First-principles data

r2SCAN gives the (001) surface of Li2BaSiS4 in I-42m a surface formation energy of 0.59 J/m^2.

r2SCAN gives the Th2Zn17-type Al$_{2}$Fe$_{15}$Sm$_{2}$ (11$\bar{2}$3) surface a surface formation energy of 1.90 J/m^2.